Simulation summary

Q: What does ωB97X-D3(BJ) give for gaseous SiF2(OSiH3)⁻ (singlet, anion of: difluoro(siloxo)silicon)?
A: The center-to-ligand d_min(Si–F) is 1.679 angstrom, the longest centre–ligand distance r_max(Si–F) is 1.690 angstrom, the distance from central Si to ligand O is 1.733 angstrom, the F-Si-F angle (at the central atom) is 96 degrees, the smallest F-Si-O angle (at the central atom) is 96 degrees and the largest F-Si-O angle (at the central atom) is 97 degrees.

Q: What does ωB97X-D3(BJ) give for the saddle point for the gas-phase SiCl(CH3)3 + Si2H6 → CH3SiCl(CH3)SiH3 + SiH3CH3 silylation reaction (on the S = 0 spin surface)?
A: The incipient Si–C bond distance is 2.26 angstrom and the Si–C Mayer bond order (forming bond) is 0.45.

Q: What does transition-state theory on HSE06-D3(BJ)//r2SCAN+rVV10 give for the reaction [C2H3O2]* + Ru(EtCp)(dmpd) → dmpd* + [C2H3O2]Ru(EtCp) (Ru(EtCp)(dmpd) = (2,4-dimethylpentadienyl)(ethylcyclopentadienyl)ruthenium) at a full inhibitor layer of acetic acid (bound by AcOH + OH* → C2H3O2* + H2O; 0.7 per nm²) on methylated amorphous SiO2 (a model of SiOCH), with 2.8 Si-CH3 and 1.4 OH per nm² (1.45 nm² cell, gas at 10 Pa) (remark: not checked against measurements; a higher saddle may lie on the way; from a constrained structure, not a true saddle; one patch of a glass that a learned potential made; the slab may have a lower form; with estimated vibrations)?
A: The log10(net TOF / s⁻¹) at 150 °C, without competing reactions is -44.0, the log10(net TOF / s⁻¹) at 250 °C, without competing reactions is -36.0 and the log10(net TOF / s⁻¹) at 350 °C, without competing reactions is -30.5.

Task: estimate the LC-ωPBE-D3(BJ)/SMD//B3LYP-D4 with no outer waters and a literature proton hydration energy result for the acid ionization of [Ga(OH)3(H2O)2] to [Ga(OH)4]⁻ and H⁺ with loss of H2O in aqueous solution (remark: the same calculation in ωB97M-V/SMD missed its lab check; the method's mean absolute error on like measurements is 4.1 log units).
Answer: pKa (25 °C) 2.6

Q: What does PBEsol ΔSCF on r2SCAN+rVV10 geometries give for a surface Zn atom (bonded to 3 O, and to N of the adsorbate; 1.2 Å below the adsorbate-free surface's top heavy atom) beside reacted Ti(NMe2)4 (split into C6H18N3Ti (on O and Zn) and C2H6N (on Ga)) on bare a-InGaZnO4 surface (at a coverage of 0.86/nm²) (remark: its lab check passed, but had no case like this; one small patch, and a learned potential made the glass; other products may be lower)?
A: The Zn 2p3/2 binding energy shift relative to the substrate peak is 0.33 eV.

Task: estimate the RPBE on r2SCAN+rVV10 geometries result for 1T-ZrS2 monolayer, free-standing, with one top-side S point vacancy and one Nb atom (remark: not checked against measurements).
Answer: out-of-plane diffusion barrier across the sheet from the top side, from the landing site 1.13 eV and Eb(bottom→top) through the sheet, referenced to the landing site 1.91 eV

Task: estimate the r2SCAN+rVV10 result for MoCl5 adsorbed on a full inhibitor layer of butanoic acid (bound by nPrCOOH → C4H7O* + O* + ½ H2; 4.0 per nm²), less one molecule per cell, on clean W(110) surface (simulation cell cross-section 1.48 nm²).
Answer: shortest chlorine–tungsten distance, from the molecule to the surface 2.56 angstrom, closest Mo···O contact, Mo of the molecule to O of an inhibitor 2.14 angstrom, Mo height of the precursor above the pristine layer's top heavy atom -2.6 angstrom and net Bader charge on the adsorbed molecule -1.22 e

Q: What does PBE0-D3(BJ) give for gaseous [Ga(OMe)3]2?
A: The shortest Ga-O bond length (center to ligand) is 1.777 angstrom, the d_max(Ga-O), center to ligand is 1.924 angstrom, the IAO charge on the central Ga is 1.23 e, the q(Ga) of the central atom from Bader analysis is 1.95 e and the distance between the two central atoms is 2.919 angstrom.